Computed values

NiAl [Pm-3m], Mn migration by the vacancy mechanism, on Ni's site, paired with a vacancy of Ni
functional: PBEsol on r²SCAN geometries
remark: not checked against measurements
Eb(solute–vacancy), with Eb > 0 for attraction: 0.03 eV